First-principles data

Na2AuAs (Cmcm) by r²SCAN+rVV10 (remark: without LO-TO splitting) -> highest optical phonon frequency at Γ 237 cm-1
rhombohedral lithium scandium sulfide LiScS2 (#166) by r²SCAN+rVV10 (remark: without LO-TO splitting) -> highest optical phonon frequency at Γ 375 cm-1
monoclinic rubidium vanadium molybdenum oxide RbVMoO6 (#9) by r²SCAN (remark: without LO-TO splitting) -> highest optical phonon frequency at Γ 955 cm-1
cubic lithium scandium selenide LiScSe2 (#227) by r²SCAN+rVV10 (remark: without LO-TO splitting) -> highest optical phonon frequency at Γ 334 cm-1